4H diamond (carbon) / SCC-DFTB (tight binding) / bulk modulus 531 GPa; vs measured: C (diamond, Fd-3m): bulk modulus = 443 GPa